Calculated properties

According to MS-B86bl, a substitutional Br impurity at the S site (4-fold site) in Rh3S8 (R-3) (1/24 substitution) (remark: doubtful: it includes the strain energy of another functional's geometry) has a substitution energy E_sub of 1.19 eV. At the DFT-r2SCAN level, Co3Al3Si (R-3m) shows a density of states within about 0.4 eV of the Fermi energy of 0.379 states/eV per atom, a spin polarization near the Fermi level of 18.80 % and a largest atomic spin magnetic moment of 0.485 μ_B. At the DFT-HSE06 level, a neutral F vacancy (site 2 of 3) in Li2MoOF5 (Cm) (27-atom cell, from the pure elements) (remark: doubtful: it includes the strain energy of another functional's geometry) shows an energy of formation of 4.76 eV. According to r²SCAN+SOC, a neutral Ag vacancy (site 1 of 5) in PtAg15 (P-6m2) (32 atoms per supercell) has a density of states within about 0.4 eV of the Fermi energy of 0.283 states/eV per atom.